{"compound": "PbWO₄", "space_group": "P2₁3", "method": "DFT (r2SCAN)", "effective mass of electrons [m0]": 3.04}
{"compound": "Sb₄N₆O", "space_group": "Pnnm", "method": "DFT (PBEsol)", "effective mass of electrons [m0]": 0.27}
{"compound": "PtLa₄O₈", "space_group": "Cmmm", "method": "DFT (r2SCAN)", "effective mass of electrons [m0]": 0.60}
{"compound": "Sn₃S₄Se₂", "system": "two-dimensional crystal, under an in-plane biaxial strain of +0.75%", "method": "DFT (r2SCAN)", "remark": "doubtful", "effective mass of electrons [m0]": 0.36}
{"compound": "Cu2HgSiS4", "space_group": "I-42m", "system": "at 2 GPa", "method": "DFT (PBEsol)", "effective mass of electrons [m0]": 0.14}
{"compound": "AgLuSSe", "space_group": "C2/m", "method": "DFT (r2SCAN)", "effective mass of electrons [m0]": 0.23}
{"compound": "AlIrTiCa", "space_group": "F4̄3m", "method": "DFT (r2SCAN)", "remark": "doubtful", "effective mass of electrons [m0]": 1.08}
{"compound": "Ag₂ScNaCl₆", "space_group": "R3", "method": "hybrid DFT (HSE06)", "remark": "doubtful", "effective mass of electrons [m0]": 2.38}